Calculated properties

Calculations on WMo2S6 (P3m1) with r²SCAN+rVV10 yield an electron eff. mass (ab plane) of 0.53 m₀ and an electron effective mass along [001] of 4.1 m₀.

Calculations on Ba$_{3}$Cr$_{2}$H$_{12}$ (P$\bar{3}$m1) with DFT (r2SCAN) yield an electron eff. mass (ab plane) of 1.3 m₀.

Calculations on CrVO4-type AlPO$_{4}$ with DFT (r2SCAN) yield a m$_{e}$*[100] of 0.42 m₀, a b-axis electron effective mass of 0.48 m₀ and an electron effective mass along [001] of 0.48 m₀.

With DFT (r2SCAN), we obtain for CuSeO$_{4}$·H$_{2}$O (P$\bar{1}$) a m$_{e}$*[100] of 30 m₀.